NiCaGe3 in Pm-3n was studied in r²SCAN, where its volume equals 18 Å³ per atom.
the RuSc4CsS4(0001) surface in R-3m was studied in r²SCAN, where its work function equals 2.1 eV.